Simulation summary

Crystal  Space group  Case  Method  Remark  Result
Co1 Sc1 Zr2  -  (100) thin film, about 9 Å thick (on the ordered crystal's own axes), with Fe for the outermost Co  PBEsol  -  average nearest-neighbor distance ⟨d_NN⟩ 2.470 Å; z_max − z_min of the atomic positions 8.115 Å; distance from a substituent to the closest unsubstituted atom of the slab 2.459 Å
Ag3 Au2 La4  P-3m1  (10-10) facet, 8.8 Å film  r²SCAN  -  average nearest-neighbor distance ⟨d_NN⟩ 2.995 Å; geometric slab thickness excluding atomic radii 7.768 Å; minimum distance between any two atoms 2.829 Å
Ag2 Pt1  P-3m1  (10-11) facet, 6.9 Å film  r²SCAN  -  average nearest-neighbor distance ⟨d_NN⟩ 2.746 Å; geometric slab thickness excluding atomic radii 6.130 Å; minimum distance between any two atoms 2.664 Å
molybdenum monoboride (MoB)  -  (100) thin film, about 8 Å thick, with W for the outermost Mo  PBEsol  -  average nearest-neighbor distance ⟨d_NN⟩ 2.044 Å; z_max − z_min of the atomic positions 6.227 Å; distance from a substituent to the closest unsubstituted atom of the slab 2.202 Å
Cu1 Nb2  I4/mcm  (101) facet, 9.5 Å film  r²SCAN  -  average nearest-neighbor distance ⟨d_NN⟩ 2.575 Å; geometric slab thickness excluding atomic radii 7.963 Å; minimum distance between any two atoms 2.452 Å
Pt1 Si2 V2  P4/mbm  (100) facet, 9.3 Å film  r²SCAN  -  average nearest-neighbor distance ⟨d_NN⟩ 2.375 Å; geometric slab thickness excluding atomic radii 8.281 Å; minimum distance between any two atoms 2.299 Å
NaCl-type cerium antimonide  -  (001) facet, 15.7 Å film  PBEsol  doubtful  average nearest-neighbor distance ⟨d_NN⟩ 3.100 Å; geometric slab thickness excluding atomic radii 12.71 Å; minimum distance between any two atoms 3.053 Å
Ba2 Pd1 Sr3  Immm  (100) facet, 4.4 Å film  r²SCAN  -  average nearest-neighbor distance ⟨d_NN⟩ 3.423 Å; geometric slab thickness excluding atomic radii 2.519 Å; minimum distance between any two atoms 2.883 Å
Bi1 I1 Mg1 Sr1  R-3m  2D slab, 1 layer  HSE06+D3  -  average nearest-neighbor distance ⟨d_NN⟩ 3.103 Å; z_max − z_min of the atomic positions 11.56 Å; lattice parameter a 4.779 Å
Hf2 Ni2 Zn3  C2/m  (100) facet, 4.1 Å film  r²SCAN  -  average nearest-neighbor distance ⟨d_NN⟩ 2.383 Å; geometric slab thickness excluding atomic radii 2.502 Å; minimum distance between any two atoms 2.301 Å
Cl3 Cs1 Pd1  Ibam  (010) facet, 13.6 Å film  HSE06  -  average nearest-neighbor distance ⟨d_NN⟩ 2.535 Å; geometric slab thickness excluding atomic radii 12.53 Å; minimum distance between any two atoms 2.275 Å
Cd1 Na2 Se4 Si1  I-42m  (001) facet, 9.9 Å film  HSE06  -  average nearest-neighbor distance ⟨d_NN⟩ 2.521 Å; geometric slab thickness excluding atomic radii 9.472 Å; minimum distance between any two atoms 2.267 Å